Computed values

RaCaF4 (radium calcium fluoride) in Cmc21, (061) surface plane by r2SCAN+rVV10 → surface energy per unit area 0.7 J/m2
Ag2Al2SeS3(101) surface in C2 by DFT-r2SCAN → surface energy per unit area 0.6 J/m2
wurtz-stannite Ag2CdSiS4(110) surface by DFT-r2SCAN → surface energy per unit area 0.3 J/m2
PaSb2 (protactinium antimonide) in P4/nmm, (001) surface plane by r2SCAN+rVV10 → surface energy per unit area 0.8 J/m2
Mg2ZnSe2S(100) surface in Cmc21 by DFT-r2SCAN → surface energy per unit area 0.5 J/m2
Y6CN2(20-3) surface in C2/m by DFT-r2SCAN → surface energy per unit area 1.1 J/m2
MgZnTi2O6 in R3, (10-17) surface by DFT-r2SCAN → surface energy per unit area 1.1 J/m2
CaSn4Te5 (calcium tin telluride) in R-3m, (0001) surface plane by r2SCAN+rVV10 → surface energy per unit area 0.4 J/m2
orthorhombic MoB(130) surface by DFT-r2SCAN → surface energy per unit area 2.8 J/m2
LuPd2Si (lutetium palladium silicide) in Pnma, (211) surface plane by DFT-r2SCAN → surface energy per unit area 1.5 J/m2
MnFeGa2 in P4/mmm, (100) surface by r2SCAN+rVV10 → surface energy per unit area 1.7 J/m2
ScRh6Ge4 (scandium rhodium germanide) in P-6m2, (11-22) surface plane by DFT-r2SCAN → surface energy per unit area 1.8 J/m2
Ta2Mo2O11 (tantalum molybdenum oxide) in R-3m, (0001) surface plane by r2SCAN+rVV10 → surface energy per unit area 0.3 J/m2
La3AlO in Pm-3m, (111) surface by DFT-r2SCAN → surface energy per unit area 1.1 J/m2
GaS in R3m, (0001) surface by r2SCAN+rVV10 → surface energy per unit area 0.1 J/m2
beta1-NiZn(100) surface in P4/mmm, NSP calculation by DFT-r2SCAN → surface energy per unit area 2.0 J/m2